DFT results

## copper tantalum oxide (CuTaO3) (Pnma)
r²SCAN results
shear modulus μ: 72.8 GPa
tensile modulus: 194 GPa
Poisson's ratio σ: 0.34
density ρ: 8.66 g/cc
incompressibility K: 192 GPa
universal anisotropy index A^U: 1.7

## Ca2PtGeSi2 (Fmmm)
r²SCAN results
shear modulus μ: 47.7 GPa
tensile modulus: 119 GPa
Poisson's ratio σ: 0.24
density ρ: 5.28 g/cc
incompressibility K: 69.4 GPa
universal anisotropy index A^U: 0.88

## calcium lanthanum copper silicide (CaLa2Cu4Si4) (Immm)
r²SCAN results
shear modulus μ: 52.1 GPa
tensile modulus: 132 GPa
Poisson's ratio σ: 0.26
density ρ: 5.43 g/cc
incompressibility K: 91.4 GPa
universal anisotropy index A^U: 0.09

## lanthanum copper germanide (LaCu6Ge2) (P4/mmm)
r²SCAN results
shear modulus μ: 51.4 GPa
tensile modulus: 134 GPa
Poisson's ratio σ: 0.30
density ρ: 8.05 g/cc
incompressibility K: 113 GPa
universal anisotropy index A^U: 0.76

## lanthanum nickel silicide (LaNi3Si2) (P6_3/mmc)
r²SCAN results
shear modulus μ: 44.4 GPa
tensile modulus: 120 GPa
Poisson's ratio σ: 0.35
density ρ: 6.67 g/cc
incompressibility K: 134 GPa
universal anisotropy index A^U: 0.99

## NbMoS4 (Pm)
r2SCAN+rVV10 results
shear modulus μ: 36.9 GPa
tensile modulus: 90.5 GPa
Poisson's ratio σ: 0.23
density ρ: 4.70 g/cc
incompressibility K: 41.0 GPa
universal anisotropy index A^U: 5.2

## TaV2Si6 (C222)
r²SCAN results
shear modulus μ: 156 GPa
tensile modulus: 368 GPa
Poisson's ratio σ: 0.18
density ρ: 6.31 g/cc
incompressibility K: 188 GPa
universal anisotropy index A^U: 0.05

## barium indium silicide (Ba5In5Si) (P-6m2)
r²SCAN results
shear modulus μ: 13.5 GPa
tensile modulus: 35.2 GPa
Poisson's ratio σ: 0.31
density ρ: 5.50 g/cc
incompressibility K: 29.9 GPa
universal anisotropy index A^U: 0.27

## HfNi12Al3 (P4/mmm)
r²SCAN results
shear modulus μ: 99.9 GPa
tensile modulus: 257 GPa
Poisson's ratio σ: 0.29
density ρ: 8.80 g/cc
incompressibility K: 201 GPa
universal anisotropy index A^U: 0.93

## Na3SbSe3 (P2_13)
r2SCAN+rVV10 results
shear modulus μ: 13.1 GPa
tensile modulus: 33.2 GPa
Poisson's ratio σ: 0.27
density ρ: 4.00 g/cc
incompressibility K: 23.6 GPa
universal anisotropy index A^U: 0.00

## Fe-Ir-Zn compound FeIr2Zn (P4/mmm)
r²SCAN results
shear modulus μ: 108 GPa
tensile modulus: 282 GPa
Poisson's ratio σ: 0.31
density ρ: 15.5 g/cc
incompressibility K: 247 GPa
universal anisotropy index A^U: 0.71

## scandium telluride (Sc2Te3) (Immm)
r2SCAN+rVV10 results
shear modulus μ: 28.1 GPa
tensile modulus: 68.1 GPa
Poisson's ratio σ: 0.21
density ρ: 5.24 g/cc
incompressibility K: 37.3 GPa
universal anisotropy index A^U: 0.68
measured: Sc2Te3 (phase not stated): density = 5.29 g/cm³